Crystal & Symmetry & Case & Method & Remark & Result \\
\hline
TiHfCN & R3m & +0.5% [11-20] uniaxial strain & rSCAN & - & density of states within about 0.2 eV of the Fermi level 0.298 states/eV per atom; mean Fermi velocity 6.662 10⁵ m/s \\
In3Sn & Cmmm & +0.75% biaxial strain in the (010) plane & DFT (r2SCAN) & - & density of states within about 0.2 eV of the Fermi level 0.433 states/eV per atom; mean Fermi velocity 10.54 10⁵ m/s; energy relative to the unstrained cell 0.682 meV/atom; mean in-plane stress, positive in tension 0.615 GPa \\
La2FeScO6 & P4/mmm & - & DFT-PBEsol & - & density of states within about 0.2 eV of the Fermi level 0.394 states/eV per atom; spin polarisation near the Fermi level -77.37 % \\
MoVS2Se2 & P3m1 & +2.4% biaxial (0001) strain at constant perpendicular cell length & DFT (LDA) & doubtful: the average over energy may be far from the value at the Fermi level itself, and can even change the other way & density of states within about 0.2 eV of the Fermi level 0.359 states/eV per atom; spin polarisation near the Fermi level -42.05 % \\